First-principles data

Crystal & Space group & Case & Theory & Remark & Effective activation energy at 300 °C of diffusion by the Ru antisite-vacancy pair, formation plus migration (along c) [eV] & Effective activation energy at 300 °C of diffusion by the Si antisite-vacancy pair, formation plus migration (along c) [eV] & Effective activation energy at 300 °C of diffusion by the divacancy, formation plus migration (along c) [eV] & Effective activation energy at 300 °C of diffusion by the Si interstitial, formation plus migration (along c) [eV] \\
\hline
Ru2Si & Pnma & 0.2 at.% excess Si & PBEsol + dilute-defect thermodynamics & the same calculation in r2SCAN missed its lab check on diffusion in compounds; a lower path may exist & 8.90 & 2.69 & 6.17 & 3.34 \\